{"formula": "InGaZnO4 (amorphous, low density, 5.53 g/cm³)", "case": "Zn atom (bonded to 4 O; to 5 O without the defect; 2.62 Å from the defect) at interstitial H (charge +1; as a hydroxyl; nearest metals Zn at 2.5 Å, In at 2.6 Å, Zn at 2.6 Å, Ga at 2.7 Å and Zn at 2.9 Å)", "xc": "r2SCAN meta-GGA", "remark": "such values missed their lab check; a learned potential made the glass; the structure isn't a minimum in HSE06; includes a lasting rearrangement of the glass", "quadrupole coupling C_Q of ⁶⁷Zn [MHz]": 18.7, "field-gradient asymmetry η": 0.41}
{"formula": "amorphous SiO2 with 4.1 OH per nm²", "case": "HfCl4 adsorbed on a full inhibitor layer of HCOOH (bound by HCOOH + OH* → CHO2* + H2O; 4.1 per nm²), less one molecule per cell,, 1.45 nm² cell", "xc": "optB88-vdW//r2SCAN+rVV10", "remark": "not checked against measurements; one patch of a glass that a learned potential made; the slab has a lower form", "molecular adsorption energy (negative if bound) [eV]": -1.05}
{"formula": "clean Ru(0001)", "case": "reaction [C5H14NSi]* + SiH2(NEt2)2 → NEt2* + [C5H14NSi]SiH2(NEt2)* (SiH2(NEt2)2 = bis(diethylamino)silane) at a full inhibitor layer of (dimethylamino)trimethylsilane (bound by SiMe3(NMe2) → SiC5H14N* + ½ H2; 1.9 per nm²), 10 Pa gas pressure, 1.57 nm² cell", "xc": "transition-state theory on rev-vdW-DF2//r2SCAN+rVV10", "remark": "not checked against measurements; from a constrained structure, not a true saddle; the final products' energy is unknown; with estimated vibrations", "log10 of the net rate per site in s⁻¹, ignoring competing reactions (150 °C)": -39.5, "log10 of the net rate per site in s⁻¹, ignoring competing reactions (250 °C)": -32.7, "log10 of the net rate per site in s⁻¹, ignoring competing reactions (350 °C)": -28.0}